G0W0+BSE run on LiO2Cl (Cmcm) finished: binding energy E_bind of the lowest momentum-direct exciton = 3.320 eV, energy of the lowest optically active exciton = 6.962 eV, refractive index at λ = 589 nm from the Bethe–Salpeter equation = 1.587
HSE06+BSE run on BaCdW2O8 (I-4m2) finished: binding energy E_bind of the lowest momentum-direct exciton = 0.948 eV, energy of the lowest optically active exciton = 3.810 eV, refractive index at λ = 589 nm from the Bethe–Salpeter equation = 1.942
HSE06+BSE run on MgBeZn2O4 (P3m1) finished: binding energy E_bind of the lowest momentum-direct exciton = 0.475 eV, energy of the lowest optically active exciton = 3.127 eV, refractive index at λ = 589 nm from the Bethe–Salpeter equation = 1.907
HSE06+BSE run on NaScS2O8 (P-3m1) finished: binding energy E_bind of the lowest momentum-direct exciton = 1.312 eV, energy of the lowest optically active exciton = 5.100 eV, refractive index at λ = 589 nm from the Bethe–Salpeter equation = 1.744; vs experiment: NaScS2O8 (β): refractive index = 1.565 (single crystal, at 589 nm, least principal value)
HSE06+BSE run on BaAl2B2O7 (R32) finished: binding energy E_bind of the lowest momentum-direct exciton = 1.204 eV, energy of the lowest optically active exciton = 5.222 eV, refractive index at λ = 589 nm from the Bethe–Salpeter equation = 1.647
HSE06+BSE run on GaOF (R3m), at 6 GPa finished: binding energy E_bind of the lowest momentum-direct exciton = 0.581 eV, energy of the lowest optically active exciton = 5.066 eV, refractive index at λ = 589 nm from the Bethe–Salpeter equation = 1.785
HSE06+BSE run on hexagonal lithium peroxide, +4.5% shear strain between [0001] and [11-20] finished: binding energy E_bind of the lowest momentum-direct exciton = 2.553 eV
HSE06+BSE run on CsK2YNb2O8 (P-3m1) finished: binding energy E_bind of the lowest momentum-direct exciton = 1.697 eV, energy of the lowest optically active exciton = 4.404 eV, refractive index at λ = 589 nm from the Bethe–Salpeter equation = 1.883
G0W0+BSE run on BaH2CdO2Cl2 (P3m1) finished: binding energy E_bind of the lowest momentum-direct exciton = 1.010 eV, energy of the lowest optically active exciton = 4.655 eV, refractive index at λ = 589 nm from the Bethe–Salpeter equation = 1.813
HSE06+BSE run on t-zirconium dioxide finished: binding energy E_bind of the lowest momentum-direct exciton = 0.453 eV, energy of the lowest optically active exciton = 5.402 eV, refractive index at λ = 589 nm from the Bethe–Salpeter equation = 2.272; vs experiment: ZrO2 (tetragonal, P42/nmc): refractive index = 2.05 (film, visible region, approximate)
HSE06+BSE run on AuCuGa2O4 (P-6m2), at 8 GPa finished: binding energy E_bind of the lowest momentum-direct exciton = 0.228 eV, refractive index at λ = 589 nm from the Bethe–Salpeter equation = 2.928
HSE06+BSE run on mercury(II) molybdate (C2/c) finished: binding energy E_bind of the lowest momentum-direct exciton = 0.603 eV, refractive index at λ = 589 nm from the Bethe–Salpeter equation = 2.379